Formula & Space group & Case & Method & Remark & Result \\
\hline
bare β-Si3N4(0001) & - & reaction SiH2(NEt2)2 → SiH2(NEt2)* + NEt2* (dissociative adsorption), 1.50 nm² cell & r2SCAN+rVV10 & this method missed its lab check on barriers & forward barrier from the adsorbed state 2.87 eV; saddle-point energy relative to the reactant asymptote -1.17 eV \\
clean monoclinic HfO$_{2}$($\bar{1}$11) surface & - & Cl atom (bonded to Mo; 4.0 Å above the adsorbate-free surface's top heavy atom) of intact adsorbed MoOCl4, 0.76 nm⁻² coverage & PBEsol ΔSCF on r2SCAN+rVV10 geometries & its lab check passed, but had no case like this; less sure, as electrons probably drifted into a level that the hole pulls down & Cl 2p3/2 core-level binding energy (CLBE, from the surface's pre-adsorption vacuum level, aligned to one measured peak) 203.83 eV \\
a bilayer of WSiGeN4 (N-Si-N-W-N-Ge-N from the bottom) on WSiGeN4 (N-Ge-N-W-N-Si-N from the bottom) sliding from AbBcBbA BcCaCcB to AbBcBbA CaAbAaC stacking & - & sites lettered from the bottom, anions in capitals & DFT-LDA & not checked against measurements & lattice parameter fixed to that of the isolated monolayer 2.932 Å; change in electrostatic potential difference across the slab (vacuum above minus vacuum below) -344.5 mV; 2D ferroelectric polarization (half the magnitude of the out-of-plane dipole change per area on switching) 1.525 pC/m; activation energy for interlayer sliding 11.88 meV per unit cell; barrier height per unit area along the sliding path 1.596 meV/Å^2; τ$_{max}$ for interlayer sliding 474 MPa \\
clean Mo(110) + 10.7 S/nm² & - & recoil ejection of S from the surface, 0.84 nm² slab at 0 K, outermost S launched along the outward normal, 3 bonds to substrate Mo & r2SCAN molecular dynamics & not checked against measurements & estimated outward translational energy of the desorbed S atom after a recoil of 5.605 eV 0.19 eV; estimated outward translational energy of the desorbed S atom after a recoil of 7.602 eV 2.24 eV \\
gas-phase oxidative addition of CH$_{4}$ to IrH(CO)$_{3}$ to form IrH$_{2}$(CH$_{3}$)(CO)$_{3}$ & - & - & r2SCAN-D4//ωB97X-D3(BJ) & the same calculation in ωB97M-V missed its lab check on activation energies & activation enthalpy at 298 K relative to the separated reactants on the singlet surface 86.9 kJ mol⁻¹ \\
niobium disilicide & P6$_{2}$22, hexagonal & Pt dopant on a Nb site (PtNb), Δμ$_{i}$ ≤ 0 and vacancy E$_{f}$ ≥ 0 as the only bounds on the rich limits, no limits from other compounds & DFT (r2SCAN) & not checked against measurements & Pt impurity formation energy in the Nb-rich limit, referenced to bulk Pt 1.91 eV; Pt impurity formation energy in the Si-rich limit, referenced to bulk Pt 0.31 eV \\
interstitial H in amorphous Sn-Zn oxide (Sn:Zn = 1:1) & - & 155-atom sample no. 2 & HISS & a learned potential made the glass; not checked against measurements & +1/-1 transition level depth below the conduction band edge, from the global-minimum site of each charge state -0.25 eV \\
α-cristobalite SiO$_{2}$(101) with a single-silanol density of 4.9 nm⁻² & - & band of the Si-O stretch of OH bonded to Si (mixed with the bend of OH bonded to Si; motion of the slab's own bonds; the higher in wavenumber of 2 such; one mode per cell) at the reacting site before the step Zr-O-H* + Hf(NMe2)4 → Zr-O-Hf(NMe2)3* + HNMe2 (earlier: ZrCl4 binds at O-H and loses Cl as HCl, then H2O replaces the grafted group's Cl with OH, releasing HCl (three times)), 1.6 nm² surface cell & r2SCAN+rVV10 & - & average length of the stretching bonds 1.614 Å; longitudinal Cartesian force constant between the bonded atoms 28.0 eV/Å²; contribution of the assigned motion to the band 29 % \\
monoclinic zirconium dioxide & P2$_{1}$/c, monoclinic & pair made of a Ge dopant on a Zr site and a Sc dopant on a Zr site (GeZr–ScZr), charge 0, spin 1/2, about C1 symmetry, nucleus: Zr with 7 O at 2.04 to 2.29 Å, 6.73 Å from the atom with the most spin & DD-PBE0 on HSE06 geometries & a lower, rearranged state exists; the isotropic part is numerically unsure by about 3 MHz; the isotropic part lacks core polarization & ⁹¹Zr isotropic hyperfine coupling constant -1.16 MHz \\
AlN in the flat-layer P6_3/mmc-type hexagonal structure (planarity imposed), with Ca on 16.7% and Hf on 16.7% of cation sites & - & wz (0001) in-plane lattice, ε$_{∥}$ = 0%, 1 SQS, Al$_{32}$Ca$_{8}$Hf$_{8}$N$_{48}$ & r2SCAN+rVV10 & - & average Bader charge of Al 2.50 e; average Bader charge of Ca 1.38 e; average Bader charge of Hf 2.31 e; average Bader charge of N -2.28 e \\
c-boron nitride & - & La dopant on a B site (LaB), charge state +2, free-carrier scattering neglected, defect concentration 1 × 10²⁰ cm⁻³ & HSE06 (partly with r2SCAN force constants) + T-matrix and Boltzmann transport & the same calculation in r2SCAN missed its lab check on dopants that give free carriers; the defect's scattering is probably a little low; from a small supercell, whose images affect the defect strongly & lattice thermal conductivity at room temperature with defect scattering from force-constant changes only 423 W/m·K \\
dissociation of adsorbed HCHO into adsorbed CH$_{2}$ and O on C$_{2}$H$_{5}$-precovered Ru(0001) (5.9 C$_{2}$H$_{5}$ per nm²) & - & supercell area of 1.02 nm² & optB88-vdW//rev-vdW-DF2 & not checked against measurements; the layer rearranges into a higher form than its reference, and a lower one may exist & reaction energy with each species adsorbed separately -0.93 eV \\
pristine surface of amorphous Al$_{2}$O$_{3}$ & - & Al atom (bonded to 3 Cl, and to 2 O of the surface) of intact adsorbed AlCl3, 0.90 nm⁻² coverage & HSE06 ΔSCF on r2SCAN+rVV10 geometries & its lab check passed, but had no case like this; one small patch, and a learned potential made the glass; partly dissociated, with a bond stretched by over 18%; a bond of the surface opens & Al 2p3/2 core-level shift with respect to the substrate line 1.18 eV \\
MgO & Fm-3m & Rh on Mg's site, net spin 1 μB at charge 0 and 2 μB at charge -1 & hybrid DFT (HSE06) & - & ΔQ (0/-1) 1.58 amu^½ Å; maximum atomic displacement between charge states 0 and -1 0.16 Å \\
polar orthorhombic (Pca21) HfO$_{2}$ with C on 3.12% of the anion sites and compensating vacancies on 3.12% of the O sites & - & zero stress, Hf$_{32}$C$_{2}$O$_{60}$ supercell, single domain, axis 1 ∥ long axis, axis 3 ∥ P (fluorite reference) & DFT-LDA & not checked against measurements & stiffness tensor element c$_{44}$ 87 GPa; stiffness tensor element c$_{55}$ 93 GPa; stiffness tensor element c$_{66}$ 129 GPa \\
acid dissociation [ScCl$_{2}$(H$_{2}$O)$_{5}$]⁺(aq) ⇌ [ScCl$_{2}$(OH)(H$_{2}$O)$_{3}$](aq) + H$_{2}$O + H⁺(aq) & - & - & r2SCAN-D4/SMD//B3LYP-D4 with 12 explicit outer waters & the same calculation in ωB97M-V/SMD missed its lab check; the method's mean absolute error on like measurements is 2.6 log units; a species may have a lower form & acidity constant pK_a at 25 °C 3.1 \\
bare RuAl(110) & - & ordered monolayer of the carboxylic acid C3H6O2 (R-COOH → RCOO* + ½ H2, R = ethyl), 3.99 molecules per nm², 1 per cell & rev-vdW-DF2 & not checked against measurements; r2SCAN+rVV10's magnetism here may be an artefact & SAM formation energy per molecule vs the unfunctionalized surface and gas-phase precursor (negative if exothermic) -1.43 eV; area-normalized reaction energy with respect to the uncoated substrate and the vapor (negative values favorable) -5.7 eV/nm²; substrate work function before coating 4.95 eV \\
Si dangling bond (backed by two C and one N) with As substituted for the Si, near the interface of nitrided SiO$_{2}$ on 4H-SiC(11$\bar{2}$0) & - & Δz = 0.7 Å into 4H-SiC from interface 2 & hybrid DFT (HSE06) & one site in one model; this method missed its lab check & A$_{iso}$(75As) of the atom with the highest spin population, q = +1 1066.6 MHz \\
amorphous Ga-Zn mixed oxide with a molar Ga-to-Zn ratio of 2:1 & - & Zn atom (bonded to 4 O; 3.98 Å from the defect) at an O vacancy with one H 3.5 Å away (charge -1; as H on metal; the missing O was bonded to 2 Ga and 1 Zn; the metals nearest to the vacant site are Ga at 1.3 Å, Ga at 1.8 Å, Zn at 2.1 Å, Ga at 3.2 Å and Ga at 3.5 Å) & DFT (r2SCAN) & not checked against measurements; a learned potential made the glass; metals trap two of the electrons; without the cell's charged background, about 0.2 eV higher per unit of positive charge; with the core hole its sign may differ & Zn 1s binding energy shift in the initial-state approximation, relative to the Zn mean in the pristine film 0.15 eV; initial-state ΔBE(Zn 1s) vs. the same atom without the defect 0.01 eV \\
amorphous multicomponent oxide with In, Ga and Zn cations in a mole ratio of 3:2:1 & - & O atom (neighbours Ga at 1.88 Å (which has 4 O), In at 2.14 Å (6 O), In at 2.23 Å (5 O), Ga at 2.24 Å (5 O)), defect-free, melt-quenched sample 2, broadened by 1 eV, energy scale aligned to the experimental peak of ZnO & r2SCAN with a full core hole & such values missed their lab check; a learned potential made the glass & rising-edge energy at 0.25 Mb in the O K-edge absorption spectrum 532.24 eV; absorption-weighted mean photon energy ⟨E⟩ at the O K edge from 528 to 548 eV 538.81 eV; O K-edge XAS peak position (1st of 3 peaks) 533.9 eV; position of the 2nd of 3 oxygen K-edge absorption peaks 539.2 eV; photon energy at the 3rd of 3 O K-edge absorption maxima 546.4 eV \\
an O vacancy near the interface of orthorhombic Hf0.5Zr0.5O2(100) on amorphous SiO2 & - & 1.8 Å into the amorphous SiO2 from interface 1, total charge 0, reaction: Si-Si + HF → Si-F + H-Si & HSE06 + transition-state theory with a kT/h prefactor & one path at one site in one model; an end point may not be fully relaxed; may include a change elsewhere in the stack; the path dips below its end; the products have a lower arrangement; not checked against measurements & log10 of the backward rate constant in s⁻¹, including ZPE correction, at 125 °C -9.0; log10 of the backward rate constant in s⁻¹, including ZPE correction, at 400 °C 0.2 \\
adsorbate-free W(110) & - & Al atom (in AlCl2; bonded to 2 Cl, and to 4 W of the surface) of the adsorbed product of the step AlCl3 → AlCl2* + Cl*, 0.88 nm⁻² coverage & r2SCAN ΔSCF on r2SCAN+rVV10 geometries & its lab check passed, but had no case like this; its calibration, in a metal, may not carry over; the product may have lower forms & E$_{B}$(Al 2p3/2) (E$_{F}$ = 0, calibrated to one experimental line) 72.98 eV \\
4H-silicon carbide & P6$_{3}$mc, hexagonal & pair made of a Mg dopant on a Si site and a Mg dopant on a Si site (MgSi–MgSi), h and k Si sites, moment 2 μB for q = 0 and 3 μB for q = -1, metastable structure for q = -1 & hybrid DFT (HSE06) & the spin is unsure; may be a broken-symmetry spin state & ΔQ (0/-1) 0.71 amu^½ Å; maximum atomic displacement between charge states 0 and -1 0.06 Å \\
HZO & Pc, monoclinic & pair made of a W dopant on a Hf site and a vacancy on the O sublattice (WHf–VO), polar orthorhombic phase, Hf and Zr in alternate (001) planes, charge 0, spin 1, on the O site with 2 Hf and 2 Zr at a mean 2.19 Å, about C1 symmetry, nucleus: Zr with 6 O at 2.07 to 2.21 Å, 3.33 Å from the atom with the most spin & hybrid DFT (HSE06) & hardly checked against measurements for such a metal; the isotropic part is numerically unsure by about 3 MHz; the isotropic part lacks core polarization & ⁹¹Zr hyperfine interaction tensor eigenvalue closest to zero 12.9 MHz; A(⁹¹Zr) principal value (middle in magnitude) 13.8 MHz; A(⁹¹Zr) principal value (largest in magnitude) 17.1 MHz \\